Simulation summary

Compound; Symmetry; Case; Theory; Remark; Result
NaBa6Sc; No. 187; -; PBE; -; volume per atom 53.1 Å^3/atom
Cu3S2Se; No. 156; pressure: 3 GPa; PBEsol; -; volume per atom 17.2 Å^3/atom
Na3PaF8; No. 139; -1.2% axial strain in the [001] direction; PBEsol; -; "lowest q = 0 optical phonon frequency ν_opt (minus sign if imaginary) 51.76 1/cm; mean electronic dielectric constant ε∞ 2.278; static refractive index n(0) averaged over directions 1.509; extraordinary minus ordinary refractive index -0.013"
Ta2NbMoCo8; No. 156; -; PBEsol; doubtful: it includes the strain energy of another functional's geometry; heat of formation -0.16 eV per atom